Simulation summary

interstitial Cu at the Σ3 (112)[1-10] symmetric tilt grain boundary in rock-salt TiN (1 solute atom per 0.88 nm²) was studied in r²SCAN (remark: not checked against measurements), where its segregation energy from an interstitial site in bulk TiN (negative if bound) (most stable site) equals -5.89 eV.